At the ωB97M-V//ωB97X-D3(BJ) level, gaseous Cu(NH2)2 (name: diamidocopper) shows an E(anion, optimized) − E(anion, neutral geometry) of -0.27 eV.
According to HSE06, an adatom of Te on free-standing monolayer 2H-WS2 (remark: such sites, shapes and spins missed their lab check) has an overall spin moment when the charge is +1 of 1 μB, a shortest Te–S interatomic distance at charge +1 of 2.38 Å, an elevation of the tellurium atom above the sheet's outer plane of atoms with charge +1 of 2.33 Å, a Te Bader charge, charge state +1 of 0.44 e, an overall spin moment when the charge is 0 of 0.0 μB and a shortest Te–S interatomic distance at charge 0 of 2.34 Å.
According to PBEsol ΔSCF on r2SCAN+rVV10 geometries, a Hf atom (bonded to 4 O, and to O of the surface) of intact adsorbed Hf(OiPr)4 on α-cristobalite SiO2(101) with 4.9 single silanols per nm² (coverage 0.61 per nm²) (remark: not checked against measurements; at best metastable, as a reacted form is lower; less sure for a transition metal in a compound) has a core-level Hf 4f7/2 binding-energy shift (relative to Hf bonded to 4 O in gaseous Hf(OiPr)4) of 0.08 eV.
According to HSE06 (partly with r2SCAN force constants) + T-matrix and Boltzmann transport, a La substitutional on C (LaC) in 4H-carborundum (No. 186) (polytype 4H, h site of the C sublattice, charge q = -1, relaxed geometry with off-site La, free-carrier scattering omitted, defect density 1e20/cm³) (remark: the same calculation in r2SCAN missed its lab check on dopants that give free carriers; the defect's scattering is probably a little low; from a small supercell, whose images affect the defect strongly) has an avg. phonon-defect relaxation rate 1/τ_def (f = 2 THz) of 3.6 ns⁻¹, an avg. phonon-defect relaxation rate 1/τ_def (f = 3 THz) of 120 ns⁻¹, an avg. phonon-defect relaxation rate 1/τ_def (f = 4 THz) of 530 ns⁻¹, an avg. phonon-defect relaxation rate 1/τ_def (f = 6 THz) of 91 ns⁻¹, an avg. phonon-defect relaxation rate 1/τ_def (f = 8 THz) of 200 ns⁻¹ and an avg. phonon-defect relaxation rate 1/τ_def (f = 12 THz) of 200 ns⁻¹.
According to HSE06 on r2SCAN+rVV10 geometries, tetragonal (P42/nmc) HfO2 with Sn on 6.25% of the cation sites (clamped to the polar phase's (111) plane at +2% biaxial strain, in its own lowest orientation, one quasi-random Hf30Sn2O64 cell) (remark: not checked against measurements; the tetragonal cell is distorted, and is tetragonal only on average) has a computed energy gap (counting any defect levels) of 5.99 eV.
At the optB88-vdW//rev-vdW-DF2 level, CH2CCH(ads) → CH2C(ads) + CH(ads) on mixed-terminated (Al/Sc) Al3Sc(111) (remark: not checked against measurements) shows a reaction energy for separately adsorbed reactants and products of 0.20 eV.
At the r2SCAN-D4//ωB97X-D3(BJ) level, the gas-phase ion-pair formation e⁻ + GeMeEt → GeEt⁺ + CH3⁻ + e⁻ (remark: not checked against measurements) shows a thermodynamic energy threshold E_thr at 0 K of 9.56 eV.
According to transition-state theory on r2SCAN+rVV10, the reaction Si-N + NH3 → Si-NH2 + H-N of one molecule with one Si-N bond in amorphous Si36N22C28H54 (SiCN:H, [H] = 39 at.%) (one site selected for a low-lying product, d(Si–N) = 1.79 Å, ∠Si–N–Si = 112° and 127° involving this bond, attacked Si with 4 N neighbors, leaving N with 3 Si) (remark: not checked against measurements; the glass is a bond-switching model; no tunnelling or back reaction) has a log₁₀(k0/s⁻¹) at 25 °C, with the zero-point term absorbed into the prefactor k0 of 11.2, a log10 of the first-order rate constant in s⁻¹ at 400 °C for a molecule adjacent to the bond of -15.6, a log₁₀ of the pseudo-first-order rate constant per bond in s⁻¹, in equilibrium with gas at 1 bar and 400 °C of -18.3, a log₁₀(k0/s⁻¹) at 400 °C, with the zero-point term absorbed into the prefactor k0 of 10.4, a log10 of the first-order rate constant in s⁻¹ at 900 °C for a molecule adjacent to the bond of -4.7 and a log₁₀ of the pseudo-first-order rate constant per bond in s⁻¹, in equilibrium with gas at 1 bar and 900 °C of -8.4.
According to r2SCAN-D4//ωB97X-D3(BJ), AlF3 + AlH(CH3)2 → AlHF2 + Al(CH3)2F (gas-phase ligand exchange) (remark: not checked against measurements) has a H(products) − H(reactants) at 298 K of -30.3 kJ mol⁻¹.
According to RPBE-D3//r2SCAN+rVV10, amorphous Si3N4 with 4.3 F and 4.3 NH per nm², with adsorbed AlCl3 (molecular adsorption, coverage 0.86 nm⁻²) (remark: not checked against measurements; one small patch, and a learned potential made the glass; counts from the monomer, though the vapour can be largely dimers; the surface is metastable, as it has a lower form) has an adsorption energy (negative if bound) of -1.56 eV.
According to PBEsol, magnesium- and zirconium-codoped wurtzite AlN, with 8.33% and 8.33% of cation sites occupied, respectively ((0001) layer biaxially strained by -1%, one quasi-random Al40Mg4Zr4N48 structure, one polar domain) (remark: not checked against measurements) has a piezoelectric stress constant e33 of 1.77 C m⁻², a piezoelectric stress constant e31 of -0.75 C m⁻², a piezoelectric stress constant e15 of -0.42 C m⁻² and an effective piezoelectric stress coefficient e31,f of a clamped film of -1.43 C m⁻².
According to rev-vdW-DF2, SiH3* on Pt(111) (supercell area of 1.29 nm²) has a work function at a coverage of 0.8 per nm² of 5.83 eV, an average Bader charge per adsorbate at a coverage of 0.8 nm⁻² of 0.56 e, a work function at a coverage of 1.6 per nm² of 5.75 eV, an average Bader charge per adsorbate at a coverage of 1.6 nm⁻² of 0.56 e, a work function at a coverage of 2.3 per nm² of 5.68 eV and an average Bader charge per adsorbate at a coverage of 2.3 nm⁻² of 0.56 e.
According to r2SCAN+rVV10, the reaction [C2H5O]* + HfCl4 → Cl* + [C2H5O]HfCl3* at a full inhibitor layer of ethanol (bound by EtOH + OH* → C2H5O* + H2O; 4.5 per nm²) on hydroxylated monoclinic ZrO2(-111), with 4.5 bridging OH per nm² (1.33 nm² cell) (remark: not checked against measurements; in the adsorbed product the ligand only bridges to the surface; other bonds change too) has an E(adsorbed products) − E(separated reactants) of -2.58 eV.
At the PBEsol in Quantum ESPRESSO on r2SCAN+rVV10 geometries level, the short-circuited TaC(111)/wz-AlN(0001)/TaC(111) heterostructure with each electrode terminated by its C plane (8 cation layers, mismatch taken up by straining the rock-salt TaC, abrupt interfaces, no domain walls) (remark: the same calculation in HSE06 missed its lab check) shows a conduction-band offset from the electrode Fermi level (P away from the interface) of 1.25 eV, an electron SBH at the interface on the head side of the polarization vector of 2.82 eV, a p-type SBH (polarization away from the interface) of 3.00 eV and a p-type Schottky barrier with polarisation pointing towards the interface of 1.42 eV.
At the r2SCAN molecular dynamics level, the recoil ejection of Br from the surface of clean Si(100)-p(2×2) buckled-dimer surface after addition of 3.4 HBr per nm² (outermost Br atom with 1 Br-Si bond to the surface, 5.01 eV recoil along the outward surface normal, 1.18 nm² cell, 0 K, single trajectory) shows an increase in potential energy at t = 16.19 fs of 0.78 eV, an increase in potential energy at t = 33.79 fs of 1.74 eV, an increase in potential energy at t = 53.59 fs of 2.69 eV, an increase in potential energy at t = 77.79 fs of 3.49 eV and an increase in potential energy at t = 110.79 fs of 3.88 eV.
At the r²SCAN level, In on Si's site in zinc-blende GeSi (F-43m) shows a QTAIM charge of the In atom with the defect in the 0 charge state of 0.41 e and a QTAIM charge of the In atom with the defect in the -1 charge state of 0.40 e.
At the r2SCAN+rVV10 level, SiH2Cl2 adsorbed on Ir(111), with a quarter layer of O in fcc hollows (2×2) (coverage 0.98 per nm², intact) (remark: at best metastable, as a reacted form is lower in r2SCAN+rVV10) shows a Bader charge on the adsorbate (net, positive for electron loss) of 0.14 e and a ΔΦ_ads of -0.60 eV.
At the PBE0-D3(BJ)//ωB97X-D3(BJ) level, the gas-phase dissociation InMe(SMe) → In(SMe) + CH3 (remark: not checked against measurements) shows a bond dissociation energy (BDE) at 0 K of 0.90 eV.
At the r²SCAN level, an interstitial Zn atom (Zn_i) in CoSi2 (cobalt disilicide) (No. 225) (remark: not checked against measurements) shows an E_f − E_f,min for Zn sites, Co-rich limit bounded by zero native defect formation energy of 0.79 eV, an E_f − E_f,min for Zn sites, Si-rich limit bounded by zero native defect formation energy of 1.38 eV and a ΔEf relative to the most stable Zn site (midpoint chemical potentials) of 0.91 eV.
At the optB88-vdW//rev-vdW-DF2 level, the MoOI/Mo(111) adsorption system (remark: the same calculation in rev-vdW-DF2 missed its lab check) shows an adsorption energy E_ads (negative = bound) of -7.17 eV and a formation energy referenced to solid Mo and gas-phase HI, H2O and H2 of -4.01 eV.
At the r2SCAN+rVV10 level, the polar Pca2₁ phase of ZrO2 with 6.25 cat.% Y and 6.25 cat.% Ta ((001)-oriented film, ε = -2% (biaxial), one Zr28Y2Ta2O64 special quasirandom structure, monodomain, x1 along the long cell axis, x3 along P referenced to fluorite) (remark: not checked against measurements) shows an out-of-plane d33,f of a substrate-clamped film of -2.61 pm/V.
At the r²SCAN level, N_O in low-density a-InGaZnO4 (4.75 g/cm³) (at an O site with original In–O bond lengths of 2.11, 2.14 and 2.26 Å) (remark: a learned potential made the glass; not checked against measurements, and a related check on crystals missed; one site in one model) shows a (+/−) thermodynamic transition level above the valence band edge of 0.95 eV.
At the HSE06 level, an interstitial C atom (C_i) in baddeleyite-type hafnium(IV) oxide (N↑ − N↓ equivalent to 1 μB at q = +3 and 0 μB at q = +2, higher-lying local minimum at q = +3) (remark: one charge is never the lowest (negative U); such values missed their lab check) shows a lattice relaxation energy in charge state +3, starting from the relaxed structure of charge state +2 of 1.22 eV, a Huang–Rhys factor in charge state +3, starting from the geometry of charge state +2 of 33, a ħΩ (charge +3, +3/+2 configuration coordinate) of 31 meV, a lattice relaxation energy in charge state +2, starting from the relaxed structure of charge state +3 of 1.61 eV, a Huang–Rhys factor in charge state +2, starting from the geometry of charge state +3 of 39 and a ħΩ (charge +2, +3/+2 configuration coordinate) of 38 meV.
According to r2SCAN-D4//ωB97X-D3(BJ), the gas-phase ion-pair formation e⁻ + ZnH(NiPr2) → Zn(NiPr2)⁺ + H⁻ + e⁻ (remark: not checked against measurements; a ground state's spin is unsure) has a thermodynamic energy threshold E_thr at 0 K of 9.57 eV.